{"formula": "LuZnPO", "sg": "C2/m", "xc": "HSE06 hybrid DFT", "calculated E_gap [eV]": 1.81}
{"formula": "BaRh2Ge2", "sg": "I4/mmm", "xc": "HISS", "calculated E_gap [eV]": 0.00}
{"formula": "BaAs3", "sg": "C2/m", "xc": "B3PW91", "calculated E_gap [eV]": 1.39}
{"formula": "PdAu3In3Sn3", "sg": "P3m1", "case": "(11-20) surface plane, 8.9 Å film", "xc": "HISS", "calculated E_gap [eV]": 0.00}
{"formula": "MgGa2Al2", "sg": "I4/mmm", "case": "(1 0 0) surface plane, 4.1 Å film", "xc": "PBEsol+D3", "calculated E_gap [eV]": 0.00}
{"formula": "Ca2Rh2Sb", "sg": "C2/c", "case": "(100) surface, 14.4 Å film", "xc": "HISS", "calculated E_gap [eV]": 0.00}
{"formula": "SrNiF4", "case": "(010) film, about 7 Å thick (on the ordered crystal's own axes), with Br for the outermost F", "xc": "HSE06 hybrid DFT", "calculated E_gap [eV]": 4.11}
{"formula": "MgCd2Zn2Se5", "sg": "R3m", "case": "(11-20) surface plane, 4.1 Å film", "xc": "r²SCAN+D3(BJ)-ATM", "calculated E_gap [eV]": 2.68}
{"formula": "Ba2Pt", "case": "thin (11-20)-oriented layer, about 9 Å thick, with Co for the outermost Pt", "xc": "r2SCAN meta-GGA", "calculated E_gap [eV]": 0.00}
{"formula": "MnPd4Cu4", "case": "thin (110)-oriented layer, about 11 Å thick (on the ordered crystal's own axes), with Ag for the outermost Cu", "xc": "DFT (PBEsol)", "calculated E_gap [eV]": 0.00}
{"formula": "Zr8CrFe2Pt", "sg": "C222", "xc": "DFT (PBEsol)", "calculated E_gap [eV]": 0.00}
{"formula": "TeAsCl", "sg": "P63mc", "case": "sheet, 1 layer", "xc": "DFT-LDA", "calculated E_gap [eV]": 1.60}